the gas-phase dissociative ionization e⁻ + SiMe3(OtBu) → SiMe2(OtBu) + CH3⁺ + 2 e⁻ was studied in ωB97M-V//ωB97X-D3(BJ) (remark: not checked against measurements), where its 0 K thermochemical threshold energy equals 13.78 eV.

Within LC-ωPBE-D3(BJ)/SMD//B3LYP-D4, the acid hydrolysis of the Si–Br bond in Si(SiH₃)₃–Br (a cluster model of halogen-etched silicon) by H₃O⁺ in aqueous solution (3 additional explicit water molecules, 1 M etchant, associative mechanism) (remark: this method missed its lab check; rough, as its top isn't a saddle; probably too high, as the hydronium must stay beside the bond) is found to have a ΔG‡(25 °C, largest rise from reactants or any earlier minimum) of 92.4 kJ mol⁻¹ and a log10 of the pseudo-first-order Eyring rate constant per bond in s⁻¹ at 25 °C and 1 mol/L etchant of -3.4.

Within r2SCAN+rVV10, tetragonal (P42/nmc) Hf0.5Zr0.5O2 with Sc on 6.25% of the cation sites and compensating vacancies on 1.56% of the O sites (clamped to the polar phase's (111) plane at -3% biaxial strain, in its own lowest orientation, one quasi-random Hf15Zr15Sc2O63 cell) (remark: the tetragonal cell is distorted, and is tetragonal only on average) is found to have a crystallographic density of 7.843 g/cm^3 and an effective frequency of the polar phonons of 309 cm^-1.

Within B3LYP-D4/C-PCM with 12 explicit outer waters, the aqueous species Ba(H₂PO₄)(H₂O)₈⁺ (tricapped trigonal prismatic, singlet, ligand bound by 1 phosphoryl O, protonated at phosphoryl O ×2; ligand, in any protonation state: phosphate) is found to have a ⟨r(Ba–O_phosphoryl)⟩ of 2.783 Å, an average Ba–Ow bond distance of 2.917 Å, a no. of H-bonds donated to outer H₂O of 14 and a number of hydrogen bonds donated to the solute by outer-shell water molecules of 7.

Within DFT-r2SCAN, O at the asymmetric 31° grain boundary (-5 -3 4)/(-3 2 1) in θ-CuAl2 (energetically lowest configuration sampled, 5.44 solute atoms per square nanometre) (remark: the solute changed the boundary's structure) is found to have a nearest-neighbour O–Al spacing (minimum) of 1.77 Å and a mean Voronoi volume of the oxygen solutes of 11.5 Å3.

Within optB88-vdW//r2SCAN+rVV10, tricarbonyl(trimethylenemethane)ruthenium adsorbed on a full inhibitor layer of 2,2,6,6-tetramethyl-3,5-heptanedione (enol) (bound by Hthd → C11H19O2* + ½ H2; 1.9 per nm²), less one molecule per cell, on bare Ru(0001) slab (simulation cell cross-section 1.57 nm²) (remark: not checked against measurements) is found to have a molecular adsorption energy (negative if bound) of -1.19 eV.

Within DLPNO-CCSD(T)/CBS//B3LYP-D4 plus ωB97M-V/SMD solvation with no outer waters, the reaction [Zn(H₂O)₆]²⁺ + C₂O₄²⁻ ⇌ [Zn(C₂O₄)(H₂O)₄] + 2 H₂O in aqueous solution (ligand, in any protonation state: oxalate) (remark: the same calculation in ωB97M-V/SMD missed its lab check; the method's mean absolute error on like measurements is 9.5 log units) is found to have a log K for binding at 25 °C of 15.1.

Within RPBE + Boltzmann transport, orthorhombic LaPd (space group Cmcm) (remark: the same calculation in r2SCAN missed its lab check) is found to have a ρph along the a axis at 373 K of 27.3 uOhm cm, a phonon-limited electrical resistivity along b at 373 K of 33.9 uOhm cm, a ρph along the c axis at 373 K of 19.6 uOhm cm and a directionally averaged electron-phonon resistivity at 373 K of 25.6 uOhm cm.

Within r2SCAN+rVV10, BCl₃ over fluorinated c-Y₂O₃(111) (bixbyite, 3.1 F_br per nm²) (not dissociated, surface concentration 0.52E14 cm-2) is found to have a closest bonding distance of adsorbate Cl to surface Y of 2.76 Å, a closest bonding distance of adsorbate B to surface O of 1.39 Å and a largest B-Cl bond length change upon adsorption of 0.281 Å.

rhombohedral Mg₂Ni₃Si (space group R3̄m) was studied in DFT-r2SCAN (remark: not checked against measurements), where its Mg s-orbital share of the PDOS at EF equals 6 %, its Mg p contribution to the projected density of states at the Fermi level equals 3 %, its Ni s-orbital share of the PDOS at EF equals 4 %, its Ni p contribution to the projected density of states at the Fermi level equals 6 %, its Ni d-orbital share of the PDOS at EF equals 63 % and its Si s-orbital share of the PDOS at EF equals 1 %.

Within HSE06 (partly with r2SCAN force constants) + T-matrix and Boltzmann transport, O on a lattice site in diamond cubic silicon (neutral charge state, relaxed off-site O, interstitial-vacancy-like configuration) (remark: the same calculation in r2SCAN missed its lab check; from a small supercell, whose images affect the defect strongly) is found to have a threshold defect concentration (10% decrease in lattice thermal conductivity κ_lat, 300 K) of 1.7e+18 cm^-3 and a threshold defect concentration (50% decrease in lattice thermal conductivity κ_lat, 300 K) of 3.1e+19 cm^-3.

Within r2SCAN+rVV10, a free-standing ZrO₂ slab (parent phase: monoclinic P21/c, orientation: (010), cation layers: 12) (before adsorption) (remark: not checked against measurements) is found to have an interlayer spacing between cation layers 1 and 2 (numbered from the surface, averaged over both faces) of 2.411 Å, an interlayer spacing between cation layers 2 and 3 (numbered from the surface, averaged over both faces) of 2.659 Å, an interlayer spacing between cation layers 3 and 4 (numbered from the surface, averaged over both faces) of 2.605 Å, an interlayer spacing between cation layers 4 and 5 (numbered from the surface, averaged over both faces) of 2.622 Å, an interlayer spacing between cation layers 5 and 6 (numbered from the surface, averaged over both faces) of 2.616 Å and an interlayer spacing between cation layers 6 and 7 (numbered from the surface, averaged over both faces) of 2.617 Å.

Within DD-r2SCAN, an Os-on-Ga substitution in α-gallium nitride (spin state with total moment 2 μB for defect charge +3 and 1 μB for defect charge +2) (remark: such values missed their lab check) is found to have a structural relaxation energy of the q = +3 state from the atomic positions of the q = +2 state of 0.57 eV, a Huang–Rhys factor in charge state +3, starting from the geometry of charge state +2 of 14, an effective harmonic phonon energy of the q = +3 potential energy curve in the +3/+2 configuration coordinate diagram of 35 meV, a structural relaxation energy of the q = +2 state from the atomic positions of the q = +3 state of 0.55 eV, a Huang–Rhys factor in charge state +2, starting from the geometry of charge state +3 of 13 and an effective harmonic phonon energy of the q = +2 potential energy curve in the +3/+2 configuration coordinate diagram of 35 meV.

Interstitial F in zinc blende Ge₀.₅Si₀.₅ was studied in DD-RSH-CAM, where its nearest-neighbour F–Si distance, charge state +1 equals 1.68 Å and its nearest-neighbour F–Si distance, charge state -1 equals 1.75 Å.

Within DFT-r2SCAN, a Mo-on-Hf substitution in m-hafnium oxide (spin state with total moment 0 μB for defect charge +2 and 1 μB for defect charge +1) (remark: the host also self-traps holes; such barriers missed their lab check, and real ones can be far lower) is found to have a classical activation energy for hole capture at charge +1, from the CC diagram of 0.14 eV and a hole capture barrier from Marcus theory (initial charge state +1) of 0.11 eV.

Within optB88-vdW//rev-vdW-DF2, Si₂ on the Al/Ir-terminated (110) surface of IrAl (remark: the same calculation in rev-vdW-DF2 missed its lab check) is found to have a ΔE_form (ref. SiH₄(g) and H₂(g)) of -0.74 eV.